{"compound": "AgAu6La2", "space_group": "P-3m1", "method": "r2SCAN meta-GGA", "unscreened plasma energy of the conduction electrons [eV]": 4.43, "minimum principal-axis bare plasma energy ħω_p,min [eV]": 3.86, "lowest volume plasmon energy E_p [eV]": 10.41, "−ε′/ε″ (633 nm)": 0.66, "absorptance averaged over the solar spectrum in the opaque limit [%]": 39, "luminous transmittance T_lum for a 10 nm thin film [%]": 40}
{"compound": "MnNi6Zn3", "space_group": "P2_1/m", "method": "r2SCAN meta-GGA", "atomic volume [Å³ per atom]": 11.5}
{"compound": "AgPdPtSc", "space_group": "Pmmm", "method": "r2SCAN meta-GGA", "ρλ product along the least favorable axis [×10⁻¹⁶ Ω m²]": 49.1}
{"compound": "Ba3MgO9U2", "space_group": "P-3m1", "method": "HSE06 hybrid DFT", "calculated band-gap energy [eV]": 3.80}